Simulation summary

| compound | symmetry | system | theory | remark | result | measured |
|---|---|---|---|---|---|---|
| rhombohedral dibismuth triselenide | R3̄m, no. 166 | - | RS-DDH | - | theoretical largest spacing between adjacent energy levels near the Fermi level 0.688 eV; theoretical energy of the lowest unoccupied state relative to the highest occupied state 0.688 eV | band gap = 0.27 eV (tetradymite, 298 K) |
| Cl₂Se₂Zr | C2/m, no. 12 | - | LDA | doubtful: it includes the strain energy of another functional's geometry | formation energy from the elements -1.46 eV/atom | - |
| NiPtRh₂ | P4/mmm, no. 123 | substitutional iron impurity at the platinum site (FePt), 1 of 8 replaced | PBEsol | - | substitution energy E_sub 0.00 eV | - |
| In₅Zn₂Zr₄ | P2/m, no. 10 | - | PET-OMat-S (machine-learned potential) | - | isotropic shear modulus μ (Hill approximation) 47.61 GPa; aggregate Young's modulus Y (VRH) 120.6 GPa; Poisson's ratio ν_H in the Hill approximation 0.267 | - |
| Fe₃Sc | R3̄m, no. 166 | - | HSE06 | - | formation energy from the elements -0.05 eV/atom | - |
| MgNiSn₂(1 0 0) slab | Cmmm, no. 65 | thickness t = 9.2 Å | MACE-MPA-0 (machine-learned potential) | - | specific surface energy 0.67 J m⁻² | - |
| RuSi₂V₅ | P4̄m2, no. 115 | substitutional germanium impurity at the silicon site (Ge_Si), 1 of 8 replaced | AM05 | doubtful: it includes the strain energy of another functional's geometry | substitution energy E_sub 0.75 eV | - |
| FeRhNi2 | I4/mmm | (100) surface, 8.9 Å film | PBEsol | - | specific surface energy 2.65 J m⁻² | - |